MEAM (force field) gives monoclinic Cu6Ni(001) in C2/m, #12 (thickness t = 22.5 Å) a surface energy σ of 1.4 J m-2.
r2SCAN+D3(BJ)-ATM gives tetragonal V2TiN(100) in P4/nmm, #129 (thickness t = 4.5 Å) a surface energy σ of 3.1 J m-2.